Computed values

Compound & Case & Functional & Remark & Result \\
\hline
IrCl(CO)$_{3}$/SiH(CH$_{3}$)$_{3}$ thermal ALD process for Ir on Ir(111) & doses: 10 Pa for 2 s then 100 Pa for 10 s, with 5 s purges & a mean-field microkinetic model on rev-vdW-DF2 (worse than guessing on published processes) & this model missed its lab check; the model has no sink for the precursor's carbon, so any that stays limits growth; no growth of Ir, with solid C favoured; that may be false, as this functional puts deposition too far uphill & net Ir atom uptake per ALD cycle at 200 °C 0.00 atoms/nm²; net Ir atom uptake per ALD cycle at 300 °C 0.00 atoms/nm²; net Ir atom uptake per ALD cycle at 400 °C 0.00 atoms/nm² \\
thermal ALD of IrSi on Si-terminated IrSi(011) (axes b < a < c) from Ir(C2H4)2Cp, then SiCl4, then H2 & doses: 10 Pa for 2 s then 100 Pa for 10 s then 100 Pa for 10 s, with 5 s purges & a mean-field microkinetic model on rev-vdW-DF2 (worse than guessing on published processes) & this model missed its lab check; growth from the precursor alone may be false; the model has no sink for the precursor's carbon, so any that stays limits growth; no growth of IrSi, with solid C favoured; that may be false, as this functional puts deposition too far uphill & net Ir atom uptake per ALD cycle at 100 °C 0.00 atoms/nm²; net Si atom uptake per ALD cycle at 100 °C 0.00 atoms/nm² \\